DFT results

Calculations on AcCoIO$_6$ (P312) with DFT (r2SCAN) yield a principal EFG component V$_{zz}$ at the Co site of 11.0 ×10²¹ V/m², a Co-site field-gradient asymmetry parameter of 0.29, a magnitude of the Co quadrupole coupling constant of 112 MHz, a highest nuclear quadrupole resonance frequency of cobalt of 23.8 MHz, a principal EFG component V$_{zz}$ at the Ac site of -25.0 ×10²¹ V/m² and an Ac-site field-gradient asymmetry parameter of 0.05.
With DFT (r2SCAN), we obtain for Ba$_3$Sn$_{11}$ (Immm) a real part of the dielectric function at 633 nm of -8.4 and an imaginary part of the dielectric constant at a wavelength of 633 nm of 26.
Calculations on Co(NH3)6(SeCN)Cl2 (C2/m) with r2SCAN+rVV10 yield an energy above hull (E$_{hull}$) of 3 meV/atom, an atomisation energy per atom of 3.59 eV atom⁻¹ and a ρ of 1.98 g/cc.
Calculations on Pd$_3$Pt$_2$In$_2$ (C2/m) with DFT (r2SCAN) yield an average Bader volume per Pd atom of 16.1 Å³, an average Bader volume per Pt atom of 18.8 Å³ and an average Bader volume per In atom of 14.3 Å³.
Calculations on TaPd$_2$Pt$_4$ (C2/m) with DFT (r2SCAN) yield a g(E$_F$) of 0.71 per eV per atom.
Calculations on Ca$_2$RhPt$_3$Sb$_4$ (P$\bar{4}$m2) with DFT (r2SCAN) yield an imaginary part of the interband dielectric function at 0.5 eV of 61, an imaginary part of the interband dielectric function at 0.75 eV of 38, an imaginary part of the interband dielectric function at 1 eV of 31, an imaginary part of the interband dielectric function at 1.25 eV of 22, an imaginary part of the interband dielectric function at 1.5 eV of 19 and an imaginary part of the interband dielectric function at 2 eV of 9.6.
Calculations on ScPTe (Pmm2) with r2SCAN+rVV10 yield an average interband contribution to Im(ε) in the 800–2500 nm range of 8.7.
Calculations on hilgardite-type Pb$_2$B$_5$O$_9$I with DFT (r2SCAN) yield an average net Bader charge per Pb atom of 1.40 e, an average net Bader charge per B atom of 2.43 e, an average net Bader charge per O atom of -1.61 e and an average net Bader charge per I atom of -0.48 e.